amorphous Al2O3 between TaN(001) electrodes, model's only Ta atom bonded to five N and one Al in the electrode in a stack by PBEsol on r2SCAN geometries (remark: atoms' shifts narrowly missed their lab check; one small model of the interface; the stack has a lower, rebuilt form) → frozen-orbital (initial-state) Ta 4f binding-energy shift w.r.t. the average in the interior of the electrode -0.29 eV